- hydroxylated m-ZrO2(-111) with 4.5 bridging OH/nm², reaction O-[C4H12NSi]* + MoO2Cl2 → O-MoOCl2(O[C4H12NSi])* at a full inhibitor layer of bis(dimethylamino)dimethylsilane (bound by SiMe2(NMe2)2 + H* → SiC4H12N* + C2H7N; 2.3 per nm²), less one molecule per cell,, 1.33 nm² supercell: r2SCAN+rVV10 (remark: not checked against measurements; other bonds change too) energy of the adsorbed products relative to the separated reactants -0.79 eV
- the reaction TaBr5* + SiCl3* → TaBr4* + SiBrCl3* on Si-terminated TaSi2(10-12): rev-vdW-DF2 (remark: this method puts whole depositions too far uphill) reaction energy with each species adsorbed separately 0.38 eV
- aminated monoclinic HfO2(001) surface carrying 3.8 μ-NH2 and 3.8 μ-OH groups per nm², etch step HBr(g) → Br (on 1 Hf) + H (on 1 O) (HBr splitting its H-Br bond, starting over Hf and O), 1.06 nm² surface cell: rev-vdW-DF2//r2SCAN+rVV10 (remark: not checked against measurements; the surface is metastable, as it has a lower form) reaction energy with the separated reactants as the zero of energy -1.25 eV
- dissociation of adsorbed BHBr2 into adsorbed BHBr and Br on Mo(110): rev-vdW-DF2 (remark: not checked against measurements) reaction energy with each species adsorbed separately -1.13 eV
- a-Si3N4, reaction Si-N + H2 → Si-H + H-N of one molecule with one Si-N bond, 3 typical bonds, averaged: rev-vdW-DF2 on r2SCAN+rVV10 geometries (remark: the same calculation in r2SCAN+rVV10 missed its lab check on reaction energies; a learned potential made the glass; many such bonds gave no path; at some sites the attacked bond doesn't fully break) overall reaction energy from the free gas molecule and guest-free glass to the product (negative if downhill) 1.25 eV
- a-InGaZnO4 with a surface OH coverage of 6.9 per nm², reaction O-H* + HfCl4 → O-HfCl3* + HCl at a full inhibitor layer of butanethiol (bound by BuSH + OH* → C4H9S* + H2O; 5.2 per nm²), less one molecule per cell,, 1.16 nm² supercell: r2SCAN+rVV10 (remark: not checked against measurements; one patch of a glass that a learned potential made; the separated products may be too high; the slab has a lower form) energy of the separated products relative to the separated reactants -0.30 eV
- the reaction AlH2(N(CH3)3)* → AlH(N(CH3)3)* + H* on Al/Co-terminated CoAl(110): r2SCAN+rVV10//rev-vdW-DF2 (remark: this method puts whole depositions too far uphill; the slab's lower magnetic state isn't used) reaction energy with each species adsorbed separately -0.39 eV
- dissociation of adsorbed CH3CH2CH3 into adsorbed CH3CHCH3 and H on the Co/Si-terminated CoSi(100) surface: rev-vdW-DF2 (remark: not checked against measurements) reaction energy with each species adsorbed separately 0.23 eV
- amorphous SiO2 with 4.1 OH per nm², reaction Mo(cht)(CO)3 → Mo(cht)(CO)2* + CO (Mo(cht)(CO)3 = tricarbonyl(cycloheptatriene)molybdenum) at a full inhibitor layer of acetic acid (bound by AcOH + OH* → C2H3O2* + H2O; 3.4 per nm²), 1.45 nm² cell: optB88-vdW//r2SCAN+rVV10 (remark: not checked against measurements; a spectator ligand has slipped on or left its metal; one patch of a glass that a learned potential made; the slab has a lower form) energy of the adsorbed products relative to the separated reactants 1.23 eV
- dissociation of Al(N(CH3)2)2Cl* into Al(N(CH3)2)2* and Cl* on Al/Rh-terminated RhAl(110): r2SCAN+rVV10//rev-vdW-DF2 (remark: this method puts whole depositions too far uphill) reaction energy with each species adsorbed separately 0.13 eV
- cyclo[CCCHCHCH]* → cyclo[CCCCHCH]* + H* on Al/Ir-terminated IrAl(110): optB88-vdW//rev-vdW-DF2 (remark: not checked against measurements) reaction energy with each species adsorbed separately 1.35 eV
- Si0.75Ge0.25(001)-2×1 with H surface coverage, in-plane lattice constant fixed to that of Si (ε = −1.0%), reaction H* + H* → H2(g) (recombinative desorption) at neighbouring atoms of two dimers in one row (Ge-H and Ge-H), 2.36 nm² surface cell: rev-vdW-DF2//r2SCAN+rVV10 (remark: not checked against measurements; its electronic state is in doubt; one random arrangement of the alloy) ΔE_rxn (adsorbed products, before desorption) 1.41 eV, desorption energy of the gaseous product 0.13 eV
- elementary step CHCHC* + * → CHC* + CH* on Al-terminated RuAl(100): rev-vdW-DF2 (remark: not checked against measurements) reaction energy with each species adsorbed separately 1.02 eV
- dissociation of cyclo[CH2CH2CHCHCH]* into CpH* and H* on the Pt(111) surface: r2SCAN+rVV10//rev-vdW-DF2 (remark: not checked against measurements) reaction energy with each species adsorbed separately -0.38 eV
- splitting of CHCHCHCC* into co-products CHCHCC* and CH* on the (111) face of copper: RPBE//rev-vdW-DF2 (remark: not checked against measurements) reaction energy with each species adsorbed separately 1.57 eV
- reaction Rh(CH2CHCH2)(CO)2* + O* → Rh(CH2CHCH2)(CO)* + CO2* on the Rh(211) surface: r2SCAN+rVV10//rev-vdW-DF2 (remark: this method puts whole depositions too far uphill; the slab's lower magnetic state isn't used) reaction energy with each species adsorbed separately 0.03 eV
- Cu native-oxide surrogate, Cu2O(100) with 5.6 bridging OH per square nanometer, reaction [C4H9O3P]H* + HfCl4 → [C4H9O3P]HfCl3* + HCl at a full inhibitor layer of butylphosphonic acid (bound by BuPO3H2 + OH* → PC4H10O3* + H2O; 5.6 per nm²), less one molecule per cell,, 1.43 nm² supercell: r2SCAN+rVV10 (remark: not checked against measurements; a chelated product may be lower; the reference layer relaxed to a lower form) energy of the separated products relative to the separated reactants 0.80 eV
- dissociation of adsorbed CH3CH2CHC into adsorbed CH3CHCHC and H on Co(0001): r2SCAN+rVV10//rev-vdW-DF2 (remark: not checked against measurements) reaction energy with each species adsorbed separately -0.10 eV
- scission of a ring bond in cyclo[CCCH2CH2CH(O)CH]*, yielding CCH2CH2CH(O)CHC*, on Ru(0001): RPBE//rev-vdW-DF2 (remark: not checked against measurements) reaction energy with each species adsorbed separately -0.84 eV
- bare W(110), reaction Hf(NMe2)4 → Hf(NMe2)3* + NMe2* (Hf(NMe2)4 = tetrakis(dimethylamido)hafnium) at a full inhibitor layer of isopropanol (bound by iPrOH → C3H7O* + ½ H2; 4.0 per nm²), less one molecule per cell,, 1.48 nm² cell: rev-vdW-DF2//r2SCAN+rVV10 (remark: not checked against measurements; a product has no bond to the surface, and might desorb; includes a rearrangement of the surface; the inhibitors move aside, over an unknown barrier) energy of the adsorbed products relative to the separated reactants -1.00 eV
- reaction RuH* → Ru* + H* on Ru/Si-terminated CsCl-type RuSi(110): optB88-vdW//rev-vdW-DF2 (remark: this method puts whole depositions too far uphill) reaction energy with each species adsorbed separately 0.24 eV
- the reaction SiClN(CH3)2* → N(CH3)2* + SiCl* on Si-terminated PtSi(011) (axes b < a < c): r2SCAN+rVV10//rev-vdW-DF2 (remark: not checked against measurements) reaction energy with each species adsorbed separately 0.12 eV
- the reaction CH2CH2OH* → CH2CHOH* + H* on Ir(111): r2SCAN+rVV10//rev-vdW-DF2 (remark: not checked against measurements) reaction energy with each species adsorbed separately -0.28 eV
- fivefold site of GaF3(01-12), ligand transfer F* + TiCl4 → Cl* + TiFCl3, which hands Cl to a top Ga atom (originally bonded to 5 F), 2.01 nm² surface cell: HSE06-D3(BJ)//r2SCAN+rVV10 (remark: not checked against measurements; the ligand ends on another atom) net reaction energy including product desorption, relative to the separated reactants -0.46 eV, product desorption energy 0.45 eV